DFT results

1. YSn2Pb (P4/mmm): LDA (remark: without LO-TO splitting) highest Γ-point phonon frequency 145 1/cm
2. Ti2Cd (I4/mmm): TPSS computed energy band gap 0.0 eV